Computed values

With a mean-field microkinetic model on rev-vdW-DF2 (worse than guessing on published processes), we obtain for the RuOF4/Al(CH3)3 thermal ALD process for Ru on Ru(0001) (doses: 10 Pa for 2 s then 100 Pa for 10 s, with 5 s purges) (remark: this model missed its lab check; no growth of Ru, with solid C favoured; that may be false, as this functional puts deposition too far uphill) a net Ru deposition per ALD cycle at 200 °C of 0.00 atoms/nm².